NiSe₂ (nickel diselenide) (P3̄m1), +1.2% biaxial strain in the (0001) plane | HSE06+D3(BJ) | DOS within ~0.2 eV of EF 0.347 states/eV per atom | average band velocity magnitude at EF 5.666 10⁵ m/s | strain energy 3.132 meV atom⁻¹ | average in-plane stress (tensile positive) 2.525 GPa
Y₂Zn₆Sn (P3̄m1) | HISS | DOS within ~0.2 eV of EF 0.493 states/eV per atom
YGaH₆ (R3̄m), -1% biaxial strain in the (0001) plane | PBEsol | DOS within ~0.2 eV of EF 0.117 states/eV per atom | strain energy 0.900 meV atom⁻¹ | average in-plane stress (tensile positive) -1.743 GPa
YPdHgGe₂ (I4̄m2) | r2SCAN+SOC | DOS within ~0.2 eV of EF 0.226 states/eV per atom
Pd₂NiGa (P4/mmm) | WC | DOS within ~0.2 eV of EF 0.871 states/eV per atom | average band velocity magnitude at EF 2.766 10⁵ m/s | spin polarisation of the electronic states near the Fermi level -35.68 % | maximum site-projected spin moment 0.452 μB
PdSnTe₂ (R3̄m) | r²SCAN | DOS within ~0.2 eV of EF 0.540 states/eV per atom | average band velocity magnitude at EF 8.349 10⁵ m/s | direction-averaged Drude plasma frequency 6.633 eV | ab-plane unscreened plasma frequency 6.489 eV | ħω_p,c 6.911 eV | ρ × λ (directional average) 10.34 10⁻¹⁶ Ω m²
SrCaPt₃Zn (R3m), -0.75% uniaxial strain along [1-100] | r2SCAN+SOC | DOS within ~0.2 eV of EF 0.281 states/eV per atom | strain energy 0.556 meV atom⁻¹ | σ (uniaxial, tension positive) -1.264 GPa
ScPt₂Sn (P6₃/mmc) | r2SCAN+D3(BJ)-ATM | DOS within ~0.2 eV of EF 0.390 states/eV per atom
Ti₂VC (P6₃/mmc) | r²SCAN | DOS within ~0.2 eV of EF 1.007 states/eV per atom
Sr2CaCu (P4mm), on the lattice of Sr2CaAu | r²SCAN (remark: doubtful) | DOS within ~0.2 eV of EF 0.936 states/eV per atom | average band velocity magnitude at EF 3.288 10⁵ m/s
HfZr₂N (C2), -0.5% uniaxial strain along [100] | PBEsol | DOS within ~0.2 eV of EF 0.597 states/eV per atom | strain energy 0.238 meV atom⁻¹ | σ (uniaxial, tension positive) -0.848 GPa
TiTa₂Nb₃ (P4/mmm), +1.5% uniaxial strain along [110] | WC | DOS within ~0.2 eV of EF 1.686 states/eV per atom